Simulation summary

Task: estimate the transition-state theory on r2SCAN+rVV10 result for the reaction Si-C + HF → Si-F + H-C of one molecule with one Si-C bond in hydrogenated a-SiCN containing 39 atom % H (Si36N22C28H54 supercell) (local environment of one typical 1.91 Å bond: 1 N and 3 C around the attacked Si, 4 Si around the leaving C, whose remaining bonds make 99°, 102° and 108° with that bond) (remark: not checked against measurements; the glass is a bond-switching model; may be several orders of magnitude too high; no tunnelling or back reaction).
Answer: log10 of the rate constant in s⁻¹ from the pre-reaction complex at 25 °C -20.2 and log10 of the reaction rate per bond in s⁻¹ at 25 °C, in equilibrium with the gas at 1 bar -21.0

Q: What does r2SCAN-D4//ωB97X-D3(BJ) give for the gas-phase dissociative electron attachment e⁻ + GaMe(OMe)2 → GaMe(OMe)⁻ + OCH3 (remark: not checked against measurements)?
A: The thermochemical onset at 0 K is 2.26 eV.

Task: estimate the HSE06-D3(BJ)//r2SCAN+rVV10 with a CCSD(T) cluster correction result for the reaction H2O(g) → OH* + H* (dissociative adsorption) at two bonded surface atoms (bare Si and bare Si) on H-covered Si(110) surface, apart from the reacting sites (1.25 nm² slab cell) (remark: not checked against measurements).
Answer: E_ads before reaction (negative = bound) -0.85 eV and reaction energy with the separated reactants as the zero of energy, to the product -2.82 eV

Task: estimate the RPBE//r2SCAN+rVV10 result for the reaction phenol → C6H5O* + H* (by C-H scission, with the H going to the surface's N) on pristine (100) surface of TiN (lateral cell area: 1.16 nm²) (remark: r2SCAN+rVV10 missed its lab check on barriers).
Answer: activation energy Ea referenced to the adsorbed state 1.10 eV and ΔE‡ relative to the separated reactants 1.45 eV

Q: What does r²SCAN give for Mo substituting for W at the (112)[1-10] symmetric tilt grain boundary in C11b WSi2 (one solute atom per 0.82 nm²) (remark: not checked against measurements)?
A: The lowest segregation energy, referenced to a substitutional site in bulk WSi2 (negative values favour segregation) is -0.01 eV.

Q: What does HSE06 give for 2V_Se (adjacent, same sublayer) in free-standing monolayer 1T-ZrSe2 (remark: the spin is unsure; may be a broken-symmetry spin state; a carrier spreads over the cell; such sites, shapes and spins missed their lab check)?
A: The M_tot (spin only, q = 0) is 0.0 μ_B.

Q: What does PW6B95-D3(BJ)//ωB97X-D3(BJ) give for the gas-phase formation of RhH(CH2CHCH2)2 and AlH2(CH2CHCH2) from Rh(CH2CHCH2)3 and AlH3 via ligand exchange (remark: not checked against measurements; one step's saddle wasn't found in DFT)?
A: The 298 K enthalpy of the transition structure for elementary step 1 of 2 on the singlet PES relative to infinitely separated reactants is -21.3 kJ mol⁻¹.

Task: estimate the HSE06 result for substitutional W on the Si site (W_Si) in 4H-silicon carbide (P63mc) (4H polytype, charge +1, spin 1/2, on the quasi-cubic site of Si, about Cs symmetry, nucleus: W with 4 C at 1.98 to 2.01 Å, part of the defect and with the most spin).
Answer: local spin population from Voronoi analysis 0.706 electrons, local s-channel spin population (PAW-sphere projection) 0.059 electrons, d contribution to the site's PAW-sphere spin magnetisation 0.657 electrons and f component of the site's PAW-sphere spin magnetisation -0.001 electrons